Simulation summary

r²SCAN+rVV10 run on (010)-oriented Ca2CrNbO6 surface (space group P21/c), film 5.5 angstroms in thickness (remark: not the ground state; doubtful: it includes the strain energy of another functional's geometry) finished: surface formation energy = 1.6 J/m²
LAK run on AlGaS2I2 (space group Pc) (remark: doubtful: it includes the strain energy of another functional's geometry) finished: enthalpy of mixing ΔH_mix from the Pmn21 end members GaSI and AlSI = 0.295 meV/atom
r²SCAN0 run on In4TeS3 (space group Pm), Ge_In defect (site 3 of 4), 6.25% Ge substitution (remark: doubtful) finished: theoretical largest eigenvalue gap in the neighborhood of the Fermi level = 1.517 eV
r²SCAN+SOC run on NbB2 (space group P-3m1), W substituting for Nb, 1 in 18 finished: substitution energy E_sub = 2.1 eV